Calculated properties

r²SCAN+rVV10 run on tetragonal SnAgBaNaSe4 (space group No. 82) finished: E_f = -1.09 eV/atom
r²SCAN+rVV10 run on monoclinic C8H20N10Ni (space group No. 14) finished: electron effective mass for density of states calculations = 25 m_e, effective density of states at the conduction band edge at 300 K = 3.2e+21 cm⁻³, energy separation between the two lowest conduction bands = 0.00 eV, hole effective mass = 14 m_e, density-of-states mass m_d* for holes = 11 m_e, effective density of states in the valence band at 300 K = 9.1e+20 cm⁻³
r2SCAN run on hexagonal GeTa3S6 (space group No. 193) (remark: metallic, and in good metals electrons carry most of the heat) finished: bulk modulus divided by modulus of rigidity = 1.40, P-wave velocity V_P = 4.61 km s⁻¹, shear sound velocity = 2.79 km s⁻¹, Debye-averaged speed of sound = 3.08 km s⁻¹, Debye temperature (Θ_D) = 340 K, minimum lattice thermal conductivity = 0.78 W m-1 K-1
r2SCAN run on monoclinic Co2GeSi (space group No. 4) finished: E_f = -0.22 eV/atom
r2SCAN run on monoclinic RuNaP2O7 (space group No. 5) finished: saturation magnetic polarisation J_s = 0.095 T
r²SCAN+rVV10 run on rhombohedral YLaTe2 (space group No. 160) finished: intensity reflection coefficient at 450 nm = 17 %, intensity reflection coefficient at 550 nm = 20 %, intensity reflection coefficient at 633 nm = 25 %, intensity reflection coefficient at 650 nm = 28 %
HSE06 run on trigonal Ac2TeSe2 (space group No. 164) finished: calculated E_g^dir = 3.00 eV, calculated band gap with SOC = 2.49 eV, calculated E_g^dir (with SOC) = 2.79 eV
r²SCAN+rVV10 run on monoclinic Ni2BiTe3 (space group No. 12) finished: intensity reflection coefficient at 450 nm = 56 %, intensity reflection coefficient at 550 nm = 61 %, intensity reflection coefficient at 633 nm = 61 %, intensity reflection coefficient at 650 nm = 62 %
r2SCAN run on Ti5Co6Ga (space group Immm) finished: electronic density of states at the Fermi level N(E_F) = 0.41 per eV per atom
r²SCAN+rVV10 run on hexagonal NpCsSe2 (space group No. 194) finished: per-atom electron population of the occupied Cs(5p) states = 6.0, normalized first moment of the occupied Cs 5p projected density of states about the VBM = -9.61 eV, per-atom electron population of the occupied Np(6d) states = 1.9, per-atom electron population of the occupied Np(5f) states = 4.2, normalized first moment of the occupied Np 5f projected density of states about the VBM = -0.72 eV, per-atom electron population of the occupied Se(4p) states = 4.8
r²SCAN+U run on tetragonal Sn2Ni2SrO7 (space group No. 139) finished: maximum integrated spin magnetization within an atomic sphere = 1.67 Bohr magnetons
r2SCAN run on hexagonal Ga5CoZr3 (space group No. 189) finished: volume-normalized absorption cross section of a small nanosphere in water (400–700 nm) = 11 μm²/μm³, volume-normalized absorption cross section of a small nanosphere in water (700–1350 nm) = 3.2 μm²/μm³
r2SCAN run on trigonal ZnMgO2 (space group No. 156) finished: K_0 = 137 GPa
r2SCAN run on LaRhPb (space group P-62m) finished: resistivity × MFP, worst axis = 21.6 ×10⁻¹⁶ Ω m²
r2SCAN run on tetragonal Al4Ta2Y (space group No. 139) finished: volume-normalized absorption cross section of a small nanosphere in water (400–700 nm) = 13 μm²/μm³, volume-normalized absorption cross section of a small nanosphere in water (700–1350 nm) = 5.6 μm²/μm³
r2SCAN run on tetragonal Al2Y2Ca (space group No. 127) finished: Ca 3d PDOS at E_F (states/eV/Ca atom) = 0.38, Y 4d PDOS at E_F (states/eV/Y atom) = 0.87, Al 3p PDOS at E_F (states/eV/Al atom) = 0.33
r²SCAN+U+rVV10 run on tetragonal Cr2Ba2RbCl11 (space group No. 139) finished: zz component of the Rb electric-field-gradient tensor in its principal axis system = -1.06 ×10²¹ V/m², electric field gradient asymmetry η at the rubidium nucleus = 0.00, magnitude of the Rb quadrupole coupling constant = 3.43 MHz, highest Rb NQR frequency = 1.72 MHz, zz component of the Ba electric-field-gradient tensor in its principal axis system = -2.93 ×10²¹ V/m², electric field gradient asymmetry η at the barium nucleus = 0.00
r2SCAN run on orthorhombic BeCs2H4 (space group No. 62) finished: average volume per atom = 19.4 A^3/atom
r2SCAN run on monoclinic Zn5Ni2Ti4 (space group No. 10) finished: average Bader volume of Ti = 11.3 Å³, average Bader volume of Ni = 15.0 Å³, average Bader volume of Zn = 16.8 Å³
r²SCAN+rVV10 run on tetragonal EuBa3Br8 (space group No. 139) finished: normalized first moment of the occupied Br 4p projected density of states about the VBM = -4.35 eV
r2SCAN run on tetragonal Co2YGeP (space group No. 107) (remark: metallic, and in good metals electrons carry most of the heat) finished: bulk modulus divided by modulus of rigidity = 1.60, P-wave velocity V_P = 6.11 km s⁻¹, shear sound velocity = 3.57 km s⁻¹, Debye-averaged speed of sound = 3.95 km s⁻¹, Debye temperature (Θ_D) = 480 K, minimum lattice thermal conductivity = 1.2 W m-1 K-1
r2SCAN run on rhombohedral IrY3O6 (space group No. 148) finished: m_e* = 4.90 m_e
r2SCAN run on Bi3CuS5 (space group C2/m) finished: shear modulus = 16.3 GPa, Young's modulus E = 43.0 GPa, ν = 0.32, mass per unit volume = 6.47 g/cm^3, B = 35.5 GPa, universal anisotropy index A^U = 2.3
r²SCAN+U run on tetragonal Mn2TlRb2F7 (space group No. 139) finished: electron effective mass for density of states calculations = 2.7 m_e, effective density of states at the conduction band edge at 300 K = 1.1e+20 cm⁻³, E(next same-spin CB) − E(lowest CB) = 0.00 eV, hole effective mass = 42 m_e, density-of-states mass m_d* for holes = 29 m_e, effective density of states in the valence band at 300 K = 3.9e+21 cm⁻³